Calculated properties

A pair made of antisite Si on the C sublattice and vanadium on the Si site in 4H-silicon carbide (4H polytype, charge 0, spin 1/2, on the quasi-cubic site of C and the quasi-cubic site of Si, about C1 symmetry, nucleus: C with 3 Si at 1.85 to 1.86 Å and 1 V at 1.99 Å, 1.99 Å from the atom with the most spin) was studied in hybrid DFT (HSE06), where its principal ¹³C hyperfine coupling constant of smallest magnitude equals -7.70 MHz, its A(¹³C) principal value (second largest in magnitude) equals -15.2 MHz, its A(¹³C) principal value (largest in magnitude) equals -16.6 MHz and its core-polarization correction to the ¹³C Fermi-contact hyperfine coupling equals 0.02 MHz.